Calculated properties

DFT-r2SCAN gives Ag2CuAl4 [R-3m] (on the lattice of Ni2CuAl4) a mean NN distance of 2.427 Å and a ⟨d⟩ from the Ag site to its 11 NNs of 2.577 Å.
DFT-PBEsol predicts that Co2Ir3Al4 [Pmmm] (spins 120° spiral) has a mean NN distance of 2.485 Å.
DFT-PBEsol gives Fe7Co [Pmmm] (lattice parameters set to Fe7Pt values) a mean NN distance of 2.470 Å and a ⟨d⟩ from the Co site to its 14 NNs of 2.645 Å.
DFT-r2SCAN predicts that PbMgSSe [P2/m] (on the lattice of PbCdSSe) has a mean NN distance of 2.901 Å and a ⟨d⟩ from the Mg site to its 6 NNs of 2.921 Å.
DFT-r2SCAN predicts that Ga2SiO [I-42d] (lattice parameters set to Al2SiO values) has a mean NN distance of 2.094 Å and a ⟨d⟩ from the Ga site to its 2 NNs of 2.020 Å.
DFT-r2SCAN gives Y3Rh2ZnAu2 [Ama2] (applied [100]–[001] shear of +3%) a mean NN distance of 2.727 Å, a shortest Au–neighbor distance in the first coordination shell of 2.750 Å and a d_max from Au to its first coordination shell of 3.241 Å.
DFT-r2SCAN predicts that BiSbO2Se [Cmmm] ((001) in-plane biaxial strain of -2.25%, no out-of-plane cell relaxation) has a mean NN distance of 2.412 Å, a shortest Bi–neighbor distance in the first coordination shell of 2.340 Å and a d_max from Bi to its first coordination shell of 2.340 Å.
r²SCAN+rVV10 gives InGeTe3 [P-31m] ((0001) in-plane biaxial strain of +1%, no out-of-plane cell relaxation) a mean NN distance of 2.641 Å, a shortest Te–neighbor distance in the first coordination shell of 2.588 Å and a d_max from Te to its first coordination shell of 2.588 Å.
DFT-r2SCAN predicts that InGaSSe [Pmn21] (+2% biaxial strain in the (001) plane, other dimensions held) has a mean NN distance of 2.450 Å, a shortest S–neighbor distance in the first coordination shell of 2.404 Å and a d_max from S to its first coordination shell of 2.547 Å.
DFT-r2SCAN gives ordered CdPbSSe0.5Te0.5 [Amm2] (lattice parameters set to Cd2Hg2S2SeTe values) a mean NN distance of 2.633 Å and a ⟨d⟩ from the Pb site to its 4 NNs of 2.883 Å.
DFT-PBEsol gives Ir7Pd2 [P-31m] (lattice parameters set to Ir7Ni2 values) a mean NN distance of 2.637 Å and a ⟨d⟩ from the Pd site to its 12 NNs of 2.672 Å.
DFT-r2SCAN predicts that Nb2MoRu4Ag [P4/mmm] ((001) in-plane biaxial strain of -3%, no out-of-plane cell relaxation) has a mean NN distance of 2.642 Å, a shortest Mo–neighbor distance in the first coordination shell of 2.624 Å and a d_max from Mo to its first coordination shell of 2.624 Å.
DFT-PBEsol gives Mn3FeCo12 [Im-3m] (lattice parameters set to Mn3FeIr12 values) a mean NN distance of 2.639 Å and a ⟨d⟩ from the Co site to its 12 NNs of 2.668 Å.
DFT-r2SCAN gives TiNiCu2 [P21/m] (+1% biaxial strain in the (001) plane, other dimensions held) a mean NN distance of 2.474 Å, a shortest Ni–neighbor distance in the first coordination shell of 2.419 Å and a d_max from Ni to its first coordination shell of 2.854 Å.
DFT-HSE06 gives In4Ga3AlAs8 [P-4m2] (+3% uniaxial strain along [110], other dimensions held) a mean NN distance of 2.544 Å, a shortest In–neighbor distance in the first coordination shell of 2.640 Å and a d_max from In to its first coordination shell of 2.643 Å.
DFT-r2SCAN gives TaIr [Pnma] (remark: doubtful) a mean NN distance of 2.647 Å, a lattice parameter a of 5.317 Å, a unit cell dimension b of 4.455 Å and a c-axis lattice parameter of 5.488 Å.
DFT-PBEsol predicts that Mo7Ni3 [C2/m] (on the lattice of Fe7Ni3) has a mean NN distance of 2.426 Å and a ⟨d⟩ from the Mo site to its 12 NNs of 2.487 Å.
DFT-r2SCAN gives Ag2Ni [P-3m1] (lattice parameters set to Pt2Ni values) a mean NN distance of 2.618 Å and a ⟨d⟩ from the Ag site to its 12 NNs of 2.736 Å.
DFT-HSE06 predicts that ordered In0.25Al0.75Sb0.25As0.75 [P3m1] ((0001) in-plane biaxial strain of +2%, no out-of-plane cell relaxation) has a mean NN distance of 2.521 Å, a shortest In–neighbor distance in the first coordination shell of 2.629 Å and a d_max from In to its first coordination shell of 2.840 Å.
DFT-PBEsol predicts that La2NiLiGe4 [Amm2] (lattice parameters set to La2NiCuGe4 values) has a mean NN distance of 2.566 Å and a ⟨d⟩ from the Li site to its 5 NNs of 2.471 Å.
DFT-r2SCAN predicts that Rh2Ni4In7Sn [Pm] (lattice parameters set to Rh2Pt4In7Sn values) has a mean NN distance of 2.667 Å and a ⟨d⟩ from the Ni site to its 8 NNs of 2.768 Å.
DFT-HSE06 predicts that Rb4Te3Se [Pm] (+3% biaxial strain in the (001) plane, other dimensions held) has a mean NN distance of 3.174 Å, a shortest Rb–neighbor distance in the first coordination shell of 3.498 Å and a d_max from Rb to its first coordination shell of 4.521 Å.
HSE06+D3 gives TiCl2 [Fmm2] (+1% biaxial strain in the (010) plane, other dimensions held) a mean NN distance of 2.442 Å, a shortest Ti–neighbor distance in the first coordination shell of 2.442 Å and a d_max from Ti to its first coordination shell of 2.444 Å.
DFT-HSE06 gives Ba2BiTaO6 [R-3] (applied [1-100]–[0001] shear of +1.2%) a mean NN distance of 2.167 Å, a shortest Ba–neighbor distance in the first coordination shell of 2.690 Å and a d_max from Ba to its first coordination shell of 2.771 Å.